Simulation summary

r²SCAN+D3(BJ)-ATM predicts that Y$_{3}$CuAl$_{5}$(10$\bar{1}$0) surface (P$\bar{6}$2m) (12.0 Å film) (remark: doubtful) has a mean density of states in a window of roughly ±0.2 eV centred on E$_{F}$ of 0.443 states/eV per atom.